DFT results

LaN₃TaZr (P2₁/m), neutral point defect Vac_La, 24-atom host supercell, chemical potentials taken from the elemental phases by DFT (r2SCAN) → ΔE_f 3.62 eV